Calculated properties

When a vacancy of W in amorphous W2C (mean over sites) is calculated with RPBE on r2SCAN geometries (remark: not checked against measurements; a learned potential made the glass; sites were chosen for an easy hop of the host's atom), the W–vacancy exchange barrier for a neighbouring W atom is 0.81 eV.